Within r2SCAN+SOC, CuLaSi [P6$_3$/mmc] (remark: The undoped crystal's own electrons and holes change the coefficient by 10 μV/K or more up to 10²¹ per cm³ at 300 K, up to 10²¹ at 600 K and up to 10²¹ at 900 K, and the second set's often at heavier doping and lower temperature too. Those values, of which some even have their sign reversed, hang on the overlap, and on giving electrons and holes the same relaxation time. r2SCAN can close a real gap. HSE06 gives these bands no gap) is found to have a undoped Seebeck coefficient (a, 300 K) of -8 μV/K, a undoped Seebeck coefficient (a, 600 K) of -12 μV/K, a undoped Seebeck coefficient (a, 900 K) of -12 μV/K and a undoped Seebeck coefficient (c, 600 K) of -35 μV/K.
GaSr$_2$GeP [P2$_1$/m] was studied in r2SCAN+SOC (remark: The undoped crystal's own electrons and holes change the coefficient by 10 μV/K or more up to 10¹⁸ per cm³ at 300 K, up to 10¹⁹ at 600 K and up to 10²⁰ at 900 K, and the second set's often at heavier doping and lower temperature too. Those values hang on the gap, and on giving electrons and holes the same relaxation time. r2SCAN usually makes a gap too narrow. HSE06 gives these bands a gap of 0.39 eV), where its undoped Seebeck coefficient (third, 300 K) equals -22 μV/K.
Within HSE06+SOC, AlGa$_2$Te$_3$ [C2/m] is found to have a undoped Seebeck coefficient (900 K) of -135 μV/K.
Within r2SCAN+SOC, CaSr$_2$BN$_3$ [P4/mmm] is found to have a undoped Seebeck coefficient (600 K) of -447 μV/K.
Within r2SCAN+SOC, WMo3Te6Se2 [P-6m2] (remark: The undoped crystal's own electrons and holes change the coefficient by 10 μV/K or more up to 10¹⁹ per cm³ at 600 K and up to 10²⁰ at 900 K, and the second set's often at heavier doping and lower temperature too. Those values, of which some even have their sign reversed, hang on the gap, and on giving electrons and holes the same relaxation time. r2SCAN usually makes a gap too narrow) is found to have a undoped Seebeck coefficient (c, 300 K) of 863 μV/K.
Within r2SCAN+SOC, BeZnTe$_2$ [Pmn2$_1$] is found to have a undoped Seebeck coefficient (900 K) of -120 μV/K.
Ti$_2$Y$_2$O$_5$Se$_2$ [I4/mmm] was studied in HSE06+SOC, where its undoped Seebeck coefficient (a, 600 K) equals 6 μV/K.
Within HSE06+SOC, Pd$_2$Y$_3$Si$_3$ [Cmcm] is found to have a undoped Seebeck coefficient (a, 300 K) of 6 μV/K.
Within HSE06+SOC, YAsTe [Pnma] is found to have a undoped Seebeck coefficient (300 K) of -6 μV/K.
Within r2SCAN+SOC, ordered MoSe$_{1.5}$S$_{0.5}$ [P$\bar{6}$m2] (remark: The undoped crystal's own electrons and holes change the coefficient by 10 μV/K or more up to 10¹⁹ per cm³ at 600 K and up to 10¹⁹ at 900 K, and the second set's often at heavier doping and lower temperature too. Those values, of which some even have their sign reversed, hang on the gap, and on giving electrons and holes the same relaxation time. r2SCAN usually makes a gap too narrow) is found to have a undoped Seebeck coefficient (c, 300 K) of 874 μV/K and a undoped Seebeck coefficient (c, 600 K) of 565 μV/K.
CuYSrTeS$_2$ [Cmcm] was studied in r2SCAN+SOC (remark: The undoped crystal's own electrons and holes change the coefficient by 10 μV/K or more up to 10¹⁸ per cm³ at 900 K, and the second set's often at heavier doping and lower temperature too. Those values hang on the gap, and on giving electrons and holes the same relaxation time. r2SCAN usually makes a gap too narrow. HSE06 gives these bands a gap of 1.42 eV), where its undoped Seebeck coefficient (c, 900 K) equals 21 μV/K.
lanthanum tritelluride [Cmcm] was studied in r2SCAN+SOC (remark: The undoped crystal's own electrons and holes change the coefficient by 10 μV/K or more up to 10²¹ per cm³ at 300 K, up to 10²¹ at 600 K and up to 10²¹ at 900 K, and the second set's often at heavier doping and lower temperature too. Those values, of which some even have their sign reversed, hang on the overlap, and on giving electrons and holes the same relaxation time. r2SCAN can close a real gap. HSE06 gives these bands no gap), where its undoped Seebeck coefficient (900 K) equals -6 μV/K.
CdAg$_4$Ge$_2$S$_7$ [Cc] was studied in HSE06+SOC, where its undoped Seebeck coefficient (900 K) equals -925 μV/K.
Sb$_4$SiTe$_7$ [P$\bar{3}$m1] was studied in HSE06+SOC, where its undoped Seebeck coefficient (a, 600 K) equals 54 μV/K, its undoped Seebeck coefficient (a, 900 K) equals 41 μV/K and its undoped Seebeck coefficient (c, 600 K) equals 296 μV/K.
Within r2SCAN+SOC, RhGaS$_3$ [Pnma] is found to have a undoped Seebeck coefficient (900 K) of -3 μV/K.
Within HSE06+SOC, GeAs$_4$Se$_7$ [P$\bar{3}$m1] is found to have a undoped Seebeck coefficient (c, 600 K) of 600 μV/K and a undoped Seebeck coefficient (c, 900 K) of 334 μV/K.